Calculated properties

formula	symmetry	case	theory	remark	result
PbPdTi	F-43m	neutral Ti-on-Pd antisite, pure-element reservoirs, 24-atom supercell	r²SCAN	-	energy of formation 2.59 eV
CoRu4Hf5 (110)	P4/mmm	film thickness 4.5 Å	PBEsol	-	surface energy γ 2.24 J/m^2
ordered In0.75Ga0.25As0.75Sb0.25	Pmm2	Si on the As site (next to 2 Ga and 2 In), 1 out of 12	r²SCAN	doubtful	substitutional energy 1.43 eV
CdCu2SiS2Se2	Fmm2	-	PBEsol	-	transverse elastic wave velocity in the polycrystal 2.347 km/s; θD^el 287.9 K
CuC2N3	Cmcm	Pd on the Cu site, 1 out of 6	rev-vdW-DF2	doubtful: the moment doesn't fit the electron count, so bands are partly filled on this k-mesh	calculated widest band gap in the vicinity of the Fermi level 1.433 eV; calculated E_LUMO − E_HOMO 0.000 eV
GaTa4Hf4Si3	P2	-	HSE06	-	calculated E_gap 0.00 eV
Au5Ag4Al	P4/mmm	-	PBEsol	-	stiffness matrix element C33 158.7 GPa; stiffness matrix element C44 49.14 GPa; VRH Poisson's ratio 0.407; longitudinal wave speed cL in a polycrystal 3.544 km/s; transverse elastic wave velocity in the polycrystal 1.401 km/s; θD^el 185.3 K
Zr2IrCo	Cmcm	-	BEEF-vdW	-	DOS within ~0.4 eV of EF 0.651 states/eV per atom
Ta2CS2	-	neutral C vacancy in a sheet, 35-site supercell	HISS	-	work function φ 5.72 eV
Sn8Co	P31m	neutral native Sn interstitial, 27-site supercell	r²SCAN	-	DOS within ~0.4 eV of EF 0.440 states/eV per atom
PdVTe4	Cm	-	HSE06+D3(BJ)	-	calculated E_gap 0.00 eV
Pb5MgS2Se4	P-1	Sn on the Pb site (next to 6 Se), 1 out of 20	HSE06	-	calculated widest band gap in the vicinity of the Fermi level 1.108 eV; calculated E_LUMO − E_HOMO 1.108 eV
Ni5Pt4 (100)	I4/mmm	film thickness 11.7 Å	HSEsol	doubtful: the cells may be in different spin or electronic states, so their differences needn't come from the stated change	DOS within ~0.2 eV of EF 0.289 states/eV per atom; spin polarisation near the Fermi level -9.89 %; max. atomic spin moment ms 1.288 Bohr magnetons
In3MgLa2Sr2	R3m	-	PBEsol	-	ΔHf -0.38 eV/atom
Mg2Cd4SSe5	P1	-	r²SCAN	-	electron effective mass 0.16 mₑ
Mn2SrF6 (10-11)	P-31m	film thickness 3.5 Å	r2SCAN+rVV10	-	ionization energy 5.09 eV